Calculated properties

Experimentally, V2O3 (R-3c) has a work function of 4.9 eV (average for clean surface). r2SCAN+D3(BJ) predicts that the (11-20) surface of karelianite (vanadium trioxide) (4.8 Å thin film) has a work function Φ of 4.03 eV.
r2SCAN+rVV10 predicts that the (110) surface of Fe4Co5 (I4/mmm) (11.9 Å film) has a work function Φ of 4.96 eV.
r2SCAN+SOC gives a (100)-oriented tetragonal TiTa2Si2 surface (#127) (13.2 Å thin film) a work function Φ of 4.31 eV.
mBEEF predicts that a (0001) film of Nb4W3 (about 13 Å thick ({111} on the underlying cubic axes), with Mo for the outermost W) has a work function Φ of 4.06 eV.
hybrid DFT (HSE06) predicts that a (110)-oriented cubic ScZrRuCo surface (#216) (4.5 Å thin film) (remark: doubtful) has a work function Φ of 3.88 eV.
LDA+SOC predicts that the (100) surface of Co3Pd (I4/mmm) (3.6 Å film) has a work function Φ of 5.09 eV.
DFT-PBEsol gives a (100)-oriented tetragonal Ta3Mo surface (#129) (9.7 Å thin film) a work function Φ of 3.93 eV.
hybrid DFT (HSE06) predicts that a (110)-oriented tetragonal Ti5Ru4Rh surface (#123) (6.5 Å thin film) has a work function Φ of 4.59 eV.
DFT (r2SCAN) gives a (010)-oriented orthorhombic Au3Sn2 surface (#43) (7.0 Å thin film) a work function Φ of 4.47 eV.
hybrid DFT (HSE06) predicts that a (100) thin film of Y2Mo2Ge2C (approximately 9 Å thick, indexed in the ordered unit cell, with Nb on the outermost Mo sites) has a work function Φ of 3.41 eV.
hybrid DFT (HSE06) gives a (10-10)-oriented trigonal Zr3RuZn2 surface (#164) (8.0 Å thin film) a work function Φ of 3.90 eV.
DFT-PBEsol gives the (100) surface of CrIr (Cmmm) (11.4 Å film) a work function Φ of 4.76 eV.